Calculated properties

crystal & symmetry & method & average distance from the Hg site to its 4 nearest neighbors [Å] \\
\hline
PbHg3Se2Te2 & Cm & PBEsol & 2.759 \\
Hg6TeS2Se3 & C2 & PBEsol & 2.652 \\
CoHg3O4 & Cm & PBEsol & 2.372 \\
Hg6S2SeTe3 & Cm & LDA & 2.684 \\
Hg3Cd4SeTe6 & Cm & PBEsol & 2.804 \\
Hg5MnSe2Te4 & Cm & PBE & 2.833 \\
Hg3ZnS3Se & Pm & r2SCAN & 2.585 \\
ordered HgS0.25Se0.75 & Cm & PBEsol & 2.635 \\
ordered HgS0.5Se0.5 & Cm & PBE & 2.659 \\
Cd5Hg5S2Se8 & Cm & PBE & 2.689 \\